Calculated properties

## Zn2SeTe in I-42d
Stillinger-Weber (force field) results
c<sub>44</sub>: 38.60 GPa
ν (Hill average): 0.313
longitudinal sound speed in the polycrystalline material: 4.632 km s⁻¹
polycrystalline transverse sound velocity: 2.418 km s⁻¹
Debye temperature from elastic wave velocities: 273.2 K

## Y2Cu2GeSn in P3m1
MACE-MPA-0 (machine-learned potential) results
c<sub>44</sub>: 64.03 GPa
ν (Hill average): 0.240
longitudinal sound speed in the polycrystalline material: 4.779 km s⁻¹
polycrystalline transverse sound velocity: 2.796 km s⁻¹
Debye temperature from elastic wave velocities: 337.1 K

## BaReF<sub>6</sub> (barium rhenium fluoride) in R-3m
DFT-PBEsol results
c<sub>44</sub>: 19.45 GPa
max. atomic spin moment m<sub>s</sub>: 1.692 Bohr magnetons
ν (Hill average): 0.321
longitudinal sound speed in the polycrystalline material: 3.704 km s⁻¹
polycrystalline transverse sound velocity: 1.903 km s⁻¹
Debye temperature from elastic wave velocities: 258.8 K

## Ba<sub>2</sub>Mg<sub>6</sub>Si<sub>3</sub> (barium magnesium silicide) in P-62m
SevenNet-l3i5 (machine-learned potential) results
c<sub>44</sub>: 13.75 GPa
frequency of the highest optical mode at Γ in the computed cell: 244.5 cm^-1
ν (Hill average): 0.294
longitudinal sound speed in the polycrystalline material: 4.591 km s⁻¹
polycrystalline transverse sound velocity: 2.479 km s⁻¹
Debye temperature from elastic wave velocities: 276.4 K